Simulation summary

When a Co-on-Si substitution (Co_Si) in 3C-carborundum (3C polytype, charge 0, spin 1/2, about Cs symmetry, nucleus: Si with 4 C at 1.86 to 1.89 Å, 3.13 Å from the atom with the most spin) is calculated with hybrid DFT (HSE06) (remark: the isotropic part lacks core polarization), the ²⁹Si A-tensor principal component of least magnitude is -20.8 MHz, the median-magnitude eigenvalue of A(²⁹Si) is -21.5 MHz and the largest-magnitude principal value of the ²⁹Si hyperfine tensor is -26.3 MHz.

When atomic Br on TaSi2(10-12), Si termination, precovered by 15.7 Si per nm² (1.53 nm² of surface per periodic cell) is calculated with rev-vdW-DF2 (remark: this method missed its lab check on clean surfaces; the surface itself rearranges; the layer rearranges into a lower form than its reference; the layer has a lower arrangement that the search missed; the layer is metastable), the energy of adsorption (negative = exothermic) is -3.23 eV.

We ran PBEsol ΔSCF on r²SCAN+rVV10 geometries on an F atom (bonded to Al and Ru of the surface) of reacted ClF3 (split into Cl (on Al and Ru), F (on Al and Ru) and 2 × F (on Al)) on bare RuAl(110) surface (coverage = 1.00/nm2) (remark: not checked against measurements; other products may be lower) and found that its ΔEB(F 1s) + Φ(adsorbate-free surface), relative to the average over 3 F bonded to Cl in gaseous ClF3 is -4.15 eV.

We ran rev-vdW-DF2 on the reaction Ru(Me-amd)2(CO)2* → Ru(Me-amd)(CO)2* + Me-amd* on Ru(0001) precovered with 5.0 H per nm² (1.59 nm² cell, Me-amd: N,N'-dimethylacetamidinate) (remark: this method missed its lab check on clean surfaces' barriers; the search may have missed a lower arrangement of the layer; the clean surface was searched harder than the layer) and found that its coverage-induced shift of the transition-state energy from its clean-surface value, both relative to the gas phase is 0.26 eV.

We ran DFT (r2SCAN) on a free-standing 1.88 nm thick (110) film of PtAl2 in Fm-3m (9 atomic layers) (remark: not checked against measurements) and found that its energy ΔE above the bulk crystalline phase (T = 0 K) is 0.171 eV per atom and its (E − E_bulk)/A at 0 K (A the nominal surface area) is 1.50 J/m2.

When a vacancy of O next to interstitial H in monoclinic HfO2 in P21/c (on the O site with 3 Hf neighbours at a mean 2.08 Å, net spin 1 μB at charge +2 and 0 μB at charge +1, in a metastable form at charge +1) is calculated with DD-r²SCAN (remark: one charge is never the lowest (negative U); the pair isn't bound at some charges; such values missed their lab check), the structural relaxation energy of the q = +2 state from the atomic positions of the q = +1 state is 1.10 eV, the mean number of phonons emitted (Huang–Rhys factor) on relaxing in charge state +2 from the charge +1 geometry is 36, the ħω_eff, charge state q = +2, along the +2/+1 configuration coordinate is 25 meV, the structural relaxation energy of the q = +1 state from the atomic positions of the q = +2 state is 1.03 eV, the mean number of phonons emitted (Huang–Rhys factor) on relaxing in charge state +1 from the charge +2 geometry is 34 and the ħω_eff, charge state q = +1, along the +2/+1 configuration coordinate is 24 meV.

When an O atom (bonded to 4 Zn; 3.11 Å from the defect) at interstitial H (charge +1; as a hydroxyl; nearest metals Zn at 2.5 Å, Zn at 2.5 Å, Ga at 2.7 Å, Zn at 2.9 Å and Zn at 3.3 Å) in amorphous Ga-Zn mixed oxide with a molar Ga-to-Zn ratio of 1:5 is calculated with DFT (r2SCAN) (remark: such values missed their lab check; a learned potential made the glass), the ¹⁷O NMR quadrupolar coupling parameter C_Q is 3.07 MHz and the quadrupole asymmetry parameter η is 0.02.

When the band of the Ge-N stretch of N bonded to two C and Ge (one mode per cell) at the reacting site after the step SiMe3(NMe2) → SiMe3* + NMe2* on clean p(2×2)-reconstructed Ge(100) surface with asymmetric dimers (cell covering 1.3 square nanometres) is calculated with DFT-PBEsol (remark: not checked against measurements; the product may have lower forms; rough, from few k-points), the IR intensity per cell summed over both in-plane directions is 42 km/mol.

When orthorhombic Pbcn (No. 60) HfO2 with an uncompensated O-vacancy fraction of 3.12% of the O sites (Hf32O62 supercell in its lowest-energy orientation, clamped to the -2% biaxially strained (001) plane of the polar phase) is calculated with DFT (LDA) (remark: not checked against measurements), the energy referenced to the polar Pca21 film is 110.8 meV per formula unit.

We ran PBE0-D3(BJ)/SMD//B3LYP-D4 on the aqueous cleavage of the Ge-Ge bond of Ge(OGeH3)(GeH3)2-GeH3 (a cluster model of germanium under its native oxide) by F⁻ (3 more waters included explicitly, 1 mol dm⁻³ etchant, proceeds directly with no adduct) (remark: this method missed its lab check; the change with temperature is unreliable; ωB97M-V's barriers for Ge and SiGe are far above those from measured etch rates) and found that its log10(k_Eyring/s⁻¹) per bond at 80 °C with 1 mol/L etchant is -10.1.

We ran RPBE//r²SCAN+rVV10 on the reaction HCl(g) → HCl(surface, split or whole) on H-terminated Si(110) (one H per top Si atom) with 3.2 HCl per nm² adsorbed (simulation cell with a 1.25 nm² cross-section parallel to the surface) (remark: r2SCAN+rVV10 missed its lab check on metals; a rebuilt layer, which a real surface needn't reach) and found that its mean energy change of the reaction on going from zero to this coverage is -0.40 eV and its mean differential reaction energy over the coverage step from 2.4 per nm² to this coverage is -0.40 eV.

When the H interstitial (H_i) in cubic gallium monophosphide (spin-polarized, total moment 1 μB at charge state 0 and 0 μB at charge state -1, not the lowest-energy structure but a metastable one at charge state 0) is calculated with HISS (remark: one charge is never the lowest (negative U); such barriers missed their lab check, and real ones can be far lower), the Marcus barrier for hole capture in charge state -1 is 0.06 eV.

When a Zn atom (with a share of the trapped electrons; neighbours O at 1.96, 2.03 and 2.24 Å; nearest metal Zn at 2.52 Å; 1.94 Å from the defect) at an O vacancy holding one H (charge -1; as H on metal; the missing O was bonded to 1 In and 3 Zn; nearest metals Zn at 1.7 Å, Zn at 1.9 Å, In at 2.1 Å, Zn at 2.6 Å and Zn at 2.9 Å) in amorphous In-Zn mixed oxide with a molar In-to-Zn ratio of 1:5 is calculated with HSE06 on r²SCAN geometries (remark: such values missed their lab check; a learned potential made the glass; it may ionize in a larger cell; metals trap two of the electrons, and in HSE06 such forms are almost never as stable as charge +1), the ⁶⁷Zn NQCC (C_Q) is 19.5 MHz and the quadrupole asymmetry parameter η is 0.66.

We ran DFT (r2SCAN) on IrAl3 in P6_3/mmc, No. 194 (Na3As-type phase, stretched in the [0001] direction under uniaxial stress conditions) and found that its energy relative to the unstrained structure at 1% tensile strain is 1.7 meV atom⁻¹, its energy relative to the unstrained structure at 2.5% tensile strain is 9.9 meV atom⁻¹, its energy relative to the unstrained structure at 5% tensile strain is 36.9 meV atom⁻¹, its energy relative to the unstrained structure at 7.5% tensile strain is 77.1 meV atom⁻¹, its energy relative to the unstrained structure at 10% tensile strain is 127.4 meV atom⁻¹ and its energy relative to the unstrained structure at 12.5% tensile strain is 185.1 meV atom⁻¹.

We ran HSE06 ΔSCF on r²SCAN+rVV10 geometries on an O atom (in C4H13HfO4; bonded to C and Hf; one of 3 alike) of reacted Hf(OMe)4 (turned into C4H13HfO4 (with H from the slab, on O)) on amorphous SiO2 terminated with 2.1 OSiMe3 and 2.1 OH per nm² (coverage = 0.69/nm2) (remark: its lab check passed, but had no case like this; one small patch, and a learned potential made the glass; the surface is metastable, as it has a lower form; other products may be lower) and found that its O 1s core ionization energy (relative to the vacuum level of the surface with no adsorbate, calibrated using one experimental peak) is 535.65 eV and its O 1s binding energy shift relative to the substrate peak is -1.89 eV.

When MoCl5 on the (0001) face of hydroxylated hexagonal La2O3 with 10.0 OH/nm² (intact molecule, surface coverage 0.83 nm^-2) is calculated with ωB97M-V//r²SCAN+rVV10 (remark: not checked against measurements; one of several forms of this termination; the surface is metastable, as it has a lower form; a bond of the surface opens), the adsorption energy, defined as E(adsorbate/surface) − E(surface) − E(free adsorbate) is -4.77 eV.

When an O-vacancy defect near the HfO2(100) (orthorhombic)/SiO2 (amorphous) interface (3.0 Å deep on the o-HfO2 side of interface 2, site bound to 4 Hf) is calculated with DFT (r2SCAN) (remark: one site in one model; a metastable level in HSE06; the same calculation in HSE06 missed its lab check), the ε(+1/0) − E_VBM (orthorhombic HfO2) is 3.27 eV, the ε(0/-1) − E_VBM (orthorhombic HfO2) is 4.51 eV and the ε(-1/-2) − E_VBM (orthorhombic HfO2) is 4.27 eV.

We ran RPBE//r²SCAN+rVV10 on Ir(100) slab, initially bare, with Br surface coverage of 0.9 atoms per square nanometre (simulation cell with a 1.18 nm² cross-section parallel to the surface) (remark: r2SCAN+rVV10 missed its lab check on level shifts) and found that its Φ is 5.10 eV and its ΔWF vs. unmodified surface is -0.30 eV.

When an O atom (of a hydroxyl; neighbours Zn at 2.04 Å (which has 4 O), In at 2.16 Å (6 O), Zn at 2.20 Å (5 O); H at 0.974 Å; 0.97 Å from the defect) at interstitial H (charge +1; as a hydroxyl; nearest metals Zn at 2.4 Å, Zn at 2.5 Å, Zn at 2.5 Å, In at 2.6 Å and Zn at 2.6 Å) in amorphous In-Zn mixed oxide with a molar In-to-Zn ratio of 1:2 (smeared by 1 eV, energy axis anchored to the peak position measured for ZnO) is calculated with r²SCAN with a full core hole (remark: such values missed their lab check; a learned potential made the glass), the leading-edge position of the O K-edge XAS at σ_abs = 0.25 Mb is 533.69 eV, the spectral centroid Ec of the oxygen K-edge absorption in the range 528 to 548 eV is 539.40 eV, the location of the 1st of 2 maxima in the O K-edge absorption cross-section is 535.7 eV and the E_peak (O K-edge XAS, 2nd of 2 peaks) is 541.2 eV.

When the step in which adsorbed CH2CHCH2 and adsorbed O react to give adsorbed CH2CHCH and adsorbed OH on Pt(111) is calculated with rev-vdW-DF2 (remark: not checked against measurements), the ΔrE for separately adsorbed species is 0.16 eV.

When a Ga atom (bonded to 4 O; 3.79 Å from the defect) at an O vacancy holding one H (charge +1; as H on metal; the missing O was bonded to 3 Ga; nearest metals Ga at 1.9 Å, Ga at 2.0 Å, Ga at 2.3 Å, Ga at 3.4 Å and Ga at 3.4 Å) in amorphous Ga-Zn mixed oxide with a molar Ga-to-Zn ratio of 5:1 is calculated with LAK on r²SCAN geometries (remark: such values missed their lab check; a learned potential made the glass), the gallium-71 quadrupolar coupling C_Q is 8.1 MHz.

We ran DD-r²SCAN on a Sr-on-La substitution (Sr_La) in rhombohedral lanthanum aluminium oxide (overall spin moment 1 μB when the defect charge is 0, 0 μB when it is -1) and found that its mass-weighted lattice relaxation ΔQ between the 0 and -1 charge states is 2.61 amu^½ Å and its largest atomic displacement between the 0 and -1 charge states is 0.12 angstrom.

We ran rev-vdW-DF2 on a bilayer of GaSe-type In2SSe (Se-In-In-S from the bottom) on GaSe-type In2SSe (S-In-In-Se from the bottom) in AbbA AccA stacking (sites lettered from the bottom, anions in capitals) (remark: not checked against measurements; sensitive to the choice of valence shells) and found that its stacking energy relative to AbbA BaaB is 78.52 meV per unit cell and its vertical separation between the closest atomic planes of neighboring layers is 3.744 angstrom.

When MoCl5 adsorbed on chlorinated rutile TiO2(110), with 2.6 terminal Cl and 2.6 bridging Cl per nm² (coverage 0.87 per nm², intact) is calculated with rev-vdW-DF2//r²SCAN+rVV10 (remark: not checked against measurements; depends on the slab's thickness), the adsorption energy, defined as E(adsorbate/surface) − E(surface) − E(free adsorbate) is -0.88 eV.